Calculated properties

- amorphous HfO2 with 6.7 OH groups/nm², Sn atom (bonded to 4 Cl, and to 2 O of the surface) of intact adsorbed SnCl4, coverage 0.84 × 10¹⁴ cm⁻²: r²SCAN+rVV10 (remark: one small patch, and a learned potential made the glass) shortest Sn–Cl bond length 2.36 Å, maximum Sn–Cl bond length 2.49 Å, closest Sn–O contact distance to the surface 2.11 Å, distance from Sn to the farthest surface O atom bonded to it 2.13 Å, height above the topmost non-hydrogen atom of the adsorbate-free surface 0.4 Å